Q: What does rev-vdW-DF2 give for SiH2N(CH3)2 adsorbed on the (131) surface of C54-phase TiSi2 with mixed Si/Ti termination (lattice parameters a < b < c)?
A: The d_max(Si-H) within the adsorbate is 1.67 Å.